Formula & Space group & System & Theory & Remark & Result \\
\hline
BaSrAu$_{2}$As$_{2}$ & P$\bar{3}$m1, No. 164 & SL with (m, n) = (1, 1) & r2SCAN meta-GGA & - & density 8.143 g/cm³; mean distance to the nearest neighbour 2.879 Å; lattice constant a 4.530 Å; lattice constant c 8.822 Å; mean distance from Sr to its 12 nearest neighbours 3.356 Å; mean distance from Ba to its 12 nearest neighbours 3.488 Å \\
Y$_{6}$Ga$_{2}$CN & P4/mmm, No. 123 & SL with (m, n) = (1, 1) & rSCAN & - & density of states within about 0.4 eV of the Fermi level 0.300 states/eV per atom \\
Hf$_{2}$Ge & I4/mcm, No. 140 & - & AM05 & doubtful & density of states within about 0.4 eV of the Fermi level 0.440 states/eV per atom \\
RuPSe & P21/c & - & HSE06 hybrid DFT & - & mean distance from Se to its 4 nearest neighbours 2.401 Å \\